- Mn2Fe4CoNi5 [Pmm2], under uniaxial strain of +1% in the [010] direction: MEAM (force field) V/N 11.6 Å³ per atom
- GeSi8C [R3m]: GFN1-xTB (tight binding) V/N 20.0 Å³ per atom